a-Si3N4 with 4.3 NH2/nm² and 4.3 NH/nm², reaction [C2H3O2]* + RuCpEt(CO)2 → [C2H3O2]Ru(C5H5)Et(CO)* + CO (RuCpEt(CO)2 = dicarbonyl(cyclopentadienyl)(ethyl)ruthenium) at a full inhibitor layer of acetic acid (bound by AcOH + NH2* → C2H3O2* + NH3; 4.3 per nm²), less one molecule per cell,, 1.16 nm² cell; r2SCAN+rVV10 (remark: not checked against measurements; its edge-sharing tetrahedra may be unusually reactive; one patch of a glass that a learned potential made; the slab has a lower form); ΔE, separated reactants → adsorbed products: 1.08 eV; ΔE, separated reactants → separated products: 1.33 eV
O2 on the bare titanium (0001) surface, coverage 0.84 per nm², reacted: split into 2 × O (on Ti), 1 O-O bond opened; RPBE (remark: the same calculation in r2SCAN+rVV10 missed its lab check; the slab's magnetism is unchecked); energy of reactive adsorption from the gas phase, negative for exothermic adsorption: -11.01 eV
amorphous oxide of In and Zn in the atomic ratio 1:2, Zn atom (bonded to 4 O; 3.66 Å from the defect) at interstitial H (charge +1; as a hydroxyl; nearest metals Zn at 2.3 Å, In at 2.6 Å, In at 2.8 Å, In at 2.9 Å and Zn at 3.2 Å); LAK on r2SCAN geometries (remark: such values missed their lab check; a learned potential made the glass); ⁶⁷Zn quadrupole coupling constant (C_Q): 15.5 MHz
t-phase (P42/nmc) ZrO2 with an uncompensated O-vacancy concentration of 4.69% of O sites, stress-free, Zr32O61 cell; r2SCAN+rVV10; mean Born dynamical charge of Zr: 5.31 e; mean Born dynamical charge of O: -2.78 e
clean Pt(111), reaction Hf(NMe2)4 → Hf(NMe2)3* + NMe2* (Hf(NMe2)4 = tetrakis(dimethylamido)hafnium) at a full inhibitor layer of butanethiol (bound by BuSH → C4H9S* + ½ H2; 5.4 per nm²), less one molecule per cell,, 1.67 nm² cell; rev-vdW-DF2//r2SCAN+rVV10 (remark: not checked against measurements; a surface atom is drawn up, over an unknown barrier; an unconfirmed saddle; the inhibitors move aside, over an unknown barrier); saddle-point energy relative to the isolated reactants: 2.24 eV; Ea from the adsorbed state: 2.93 eV; transition-state energy difference between the inhibited and uninhibited surfaces (inhibited − uninhibited, each at its best site): 4.80 eV
hydroxylated m-ZrO2(-111) with 4.5 bridging OH/nm², reaction O-H* + HfCl4 → O-HfCl3* + HCl at a full inhibitor layer of (dimethylamino)trimethylsilane (bound by SiMe3(NMe2) + H* → SiC3H9* + C2H7N; 3.0 per nm²), 1.33 nm² cell, gas at 10 Pa; transition-state theory on r2SCAN+rVV10 (remark: not checked against measurements; a higher saddle may lie on the way; from a constrained structure, not a true saddle; the separated products may be too high; the true top may be higher; with estimated vibrations); log10(net TOF / s⁻¹) at 150 °C, without competing reactions: -20.3; log10(net TOF / s⁻¹) at 250 °C, without competing reactions: -15.9; log10(net TOF / s⁻¹) at 350 °C, without competing reactions: -13.0
CH3CH(CH3)OH(a) → CH3CH(CH3)O(a) + H(a) on the Ru(0001) facet; optB88-vdW//rev-vdW-DF2 (remark: the same calculation in rev-vdW-DF2 missed its lab check); barrier height from the adsorbed reactant to the transition state: 0.75 eV; apparent activation energy relative to the gas-phase reactant: -0.22 eV
hexagonal Si1 Sn3 Zr5 (space group P63/mcm, hexagonal), r2SCAN structure; PBEsol + Boltzmann transport with a constant mean free path (remark: the same calculation in r2SCAN missed its lab check; so anisotropic that a polycrystal's value can lie far from the mean); ordinary RH at 295 K (H ∥ a, low-field limit, negative if electron-like): -1.56 ×10⁻¹⁰ m³/C; ordinary Hall coefficient R0 in the low-field limit (T = 295 K, H ∥ c, negative for electrons): -0.448 ×10⁻¹⁰ m³/C; orientation-averaged normal Hall coefficient at 295 K (low field, negative for n-type conduction): -1.19 ×10⁻¹⁰ m³/C
Sc-doped monoclinic HfO2 (P21/c) with Sc on 6.25% of cation sites and charge-compensating vacancies on 1.56% of O sites, clamped to the polar phase's (001) plane at +1% biaxial strain, in its own lowest orientation, one quasi-random Hf30Sc2O63 cell; r2SCAN+rVV10 (remark: not checked against measurements); calculated bandgap energy (counting any defect levels): 4.08 eV
Si–O bond cleavage in the silicon oxynitride cluster model Si(OSiH3)2(NH2)-OSiH3 by HF together with H3O⁺ in aqueous solution, 3 further explicit waters, etchant at 1 mol/L, its parts already together, associative path; ωB97M-V/SMD//B3LYP-D4 (remark: this method missed its lab check); free energy of the Si–O bond-breaking transition state TS4 relative to the isolated reactants at 25 °C: -13.5 kJ mol⁻¹; product-complex free energy at 25 °C, referenced to the free reactants: -30.9 kJ mol⁻¹
amorphous In-Ga-Zn-O (In:Ga:Zn = 4:1:1), O atom (bonded to 2 In and 1 Ga; 2.89 Å from the defect) at an O vacancy holding two H (charge 0; as two H on metals; the missing O was bonded to 2 In, 1 Ga and 1 Zn; nearest metals Ga at 2.0 Å, In at 2.4 Å, Zn at 2.4 Å, In at 2.5 Å and In at 3.2 Å); HSE06 on r2SCAN geometries (remark: such values missed their lab check; a learned potential made the glass); ¹⁷O quadrupolar coupling constant C_Q: 5.18 MHz
cubic Al1 Sc1 (space group Pm-3m, cubic); PBEsol + defect scattering theory (remark: not checked against measurements; this defect holds the excess only above a site fraction of about 1e-03 at 400 °C; may not be converged with the cell's size); dilute-limit residual resistivity increase per at.% of excess Al, off-stoichiometry accommodated by Al antisites on the Sc sublattice: 7.58 uOhm cm
clean W(100), one impact of a neutral 15 eV He atom, incident along the normal, on a line that passes 1.19 Å from W at the top and 1.11 Å from W 1.5 Å below the top, slab at 0 K, depths below the host's highest atom, negative above it; r2SCAN molecular dynamics (remark: one trajectory, not a mean); depth of the incident particle at 16.6 fs: 0.34 Å; depth of the incident particle at 20.6 fs: 0.26 Å; depth of the incident particle at 23.9 fs: -0.07 Å; depth of the incident particle at 24.5 fs: -0.14 Å; depth of the incident particle at 33 fs: -1.41 Å; depth of the incident particle at 40.7 fs: -2.82 Å
baddeleyite-type HfO2, (V_O–V_O) defect complex, in its lowest form at each charge; HSE06 (remark: the pair may not be bound; the supercell may bias an open shell's anisotropy; not checked against measurements); dΔE_f/dε for (001) in-plane biaxial strain (positive in tension), q = +3, εF = 0 at the VBM: 69 meV/%; slope of defect formation energy vs. tensile strain, uniaxial stress along [100], charge +3, Fermi level at the valence band edge: 91 meV/%
amorphous-phase Ga2O3, O atom (neighbours Ga at 1.90 Å (which has 4 O), Ga at 2.00 Å (4 O), Ga at 2.12 Å (4 O), Ga at 2.14 Å (5 O); 2.28 Å from the defect) at an O vacancy (charge 0; the missing O was bonded to 3 Ga; nearest metals Ga at 1.5 Å, Ga at 1.7 Å, Ga at 2.0 Å, Ga at 2.8 Å and Ga at 3.1 Å); r2SCAN with half a core hole (remark: such values missed their lab check; a learned potential made the glass); change in oxygen K-edge X-ray absorption onset energy from that of the same atom without the defect: -0.50 eV; O K-edge XAS centroid shift vs. the same atom in the defect-free structure: -0.40 eV
interstitial H in amorphous Ga-Zn oxide (Ga:Zn = 1:2), 156-atom sample no. 1; HSE06 (relaxed in HSE06) (remark: a learned potential made the glass; the activation energy is too high, to judge by measurements); long-range Em from the lowest-energy site in the +1 charge state: 1.24 eV
CpH adsorbed on bare NiAl(110), coverage 1.08 per nm², intact; r2SCAN+rVV10 (remark: this method missed its lab check); adsorption energy (negative if bound): -0.89 eV
gas-phase dissociative electron attachment e⁻ + Ir(EtCp)2 → Ir(EtCp) + EtCp⁻; B2GP-PLYP-D3(BJ)//ωB97X-D3(BJ) (remark: not checked against measurements); 0 K thermochemical limit for the reaction: 3.21 eV
Rb–Lu pair (neutral atoms, isolated), lowest electronic state found, relative to the separate atoms; scalar-relativistic LDA (remark: not checked against measurements); interaction potential at an internuclear distance of 2.4 Å: 1.249 eV; interaction potential at an internuclear distance of 2.6 Å: 0.538 eV; interaction potential at an internuclear distance of 2.8 Å: 0.144 eV; interaction potential at an internuclear distance of 3 Å: -0.059 eV; interaction potential at an internuclear distance of 3.25 Å: -0.213 eV
pristine C54-TiSi2(001), MoCl5 adsorbed on a full inhibitor layer of (dimethylamino)trimethylsilane (bound by SiMe3(NMe2) → SiC3H9* + C2H6N*; 1.3 per nm²), less one molecule per cell,, 1.57 nm² cell; optB88-vdW//r2SCAN+rVV10 (remark: not checked against measurements; the inhibitors move aside, over an unknown barrier; the slab has a lower form); E_ads of the molecule (negative = bound): -7.24 eV
amorphous SiO2 with 4.1 OH/nm², reaction O-H* + (O)2Zr(NMe2)2* → (O)3Zr(NMe2)* + HNMe2 (later ligand exchange; following O-H* + Zr(NMe2)4 → O-Zr(NMe2)3* + HNMe2 and then O-H* + O-Zr(NMe2)3* → (O)2Zr(NMe2)2* + HNMe2; the grafted Zr is bonded to two O of the surface), 1.45 nm² cell; ωB97M-V//r2SCAN+rVV10 with a CCSD(T) cluster correction (remark: not checked against measurements; may be largely strain; one patch of a glass that a learned potential made); reaction energy to the separated products: 0.16 eV; reaction energy to the adsorbed products, before desorption: -0.96 eV; energy needed to release the adsorbed product into the gas phase: 1.12 eV
hafnon (HfSiO4), Mo_Si; HSE06 (remark: a further charge may be stable); highest stable charge state: 2 e
reaction SeOCl2(g) → SeOCl(g) + Cl(g); B2GP-PLYP-D3(BJ)//ωB97X-D3(BJ) (remark: not checked against measurements); D_0: 2.17 eV
(OH + H)/Si(100)-(2×1) with one pair on every dimer and all pairs oriented alike along the row, band of the Si-O stretch of OH bonded to Si (one mode per cell) at the reacting site before the step O-H* + SiMe3(NMe2) → O-SiMe3* + HNMe2, 1.2 nm² cell; PBEsol (remark: not checked against measurements; rough, from few k-points); per-cell infrared absorption intensity summed over x and y in the surface plane: 89 km/mol